amorphous oxide with a metal composition of In:Ga:Zn = 2:3:1, In atom (bonded to 5 O; 3.65 Å from the defect) at interstitial H (charge -1; as H on metal; nearest metals Zn at 1.6 Å, Ga at 1.9 Å, Zn at 2.3 Å, Ga at 2.8 Å and Ga at 3.0 Å) by r²SCAN (remark: not checked against measurements; a learned potential made the glass; usually not the lowest form at this charge; without the cell's charged background, about 0.2 eV higher per unit of positive charge; with the core hole its sign may differ) => initial-state In 1s binding-energy shift (relative to its element's mean in the defect-free film) 0.07 eV, initial-state In 1s binding-energy shift (relative to the same atom without the defect) -0.13 eV